Simulation summary

| formula | symmetry | case | theory | remark | result |
|---|---|---|---|---|---|
| Zn4SnGeO8 | C2/m | - | HSE06 hybrid DFT | - | cell volume per atom 11.1 Å³/atom |
| rhombohedral Mg$_2$Mn$_3$S$_2$Te$_3$ | R3m | - | MACE-MPA-0 (machine-learned potential) | - | c$_{44}$ 9.29 GPa; ν$_{VRH}$ 0.345; isotropic aggregate V$_P$ 3.887 km/s; polycrystalline transverse sound velocity 1.892 km/s; elastic-constant Debye temperature T$_D$ 206.1 K |
| MgInFeCl6 | P312 | - | r2SCAN meta-GGA | - | heat of formation -1.39 eV per atom |
| orthorhombic Ba$_4$ISbTe$_2$ | F222 | - | PET-OMat-S (machine-learned potential) | - | cell volume per atom 45.1 Å³/atom |
| orthorhombic Pb$_5$Sn$_2$Te$_7$ | Immm | - | PET-MAD-S 1.6 (machine-learned potential) | without LO-TO splitting | ω$_{max}$(Γ) 125 1/cm |
| orthorhombic Cr$_3$Ge$_2$V$_3$ | Pmm2 | - | AM05 | - | calculated bandgap energy 0.00 eV |
| hexagonal GaHNaSb | P6$_3$mc | - | r2SCAN meta-GGA | - | calculated bandgap energy 1.35 eV |
| RuNi3Co2 | P3m1 | - | PET-OMat-S (machine-learned potential) | - | bulk modulus K 199 GPa |
| Sr₂UZnO₆ | Fm3̄m, cubic | - | DFT (PBEsol) | - | ν$_{VRH}$ 0.336; isotropic aggregate V$_P$ 5.271 km/s; polycrystalline transverse sound velocity 2.622 km/s; elastic-constant Debye temperature T$_D$ 364.9 K |
| NbRu2CoAl2 | Pmma | - | SevenNet-0 (machine-learned potential) | - | heat of formation -0.56 eV per atom |
| rhombohedral Hg$_3$PbSTe$_3$ | R3m | - | SevenNet-0 (machine-learned potential) | - | c$_{44}$ 3.37 GPa; ν$_{VRH}$ 0.415; isotropic aggregate V$_P$ 2.301 km/s; polycrystalline transverse sound velocity 0.876 km/s; elastic-constant Debye temperature T$_D$ 89.07 K |
| triclinic AgI$_6$Na | P-1 | biaxially strained by +0.75% in the (001) plane | r2SCAN meta-GGA | - | strain energy E$_s$ 0.205 meV/atom; mean in-plane normal stress in the tension-positive convention 0.099 GPa |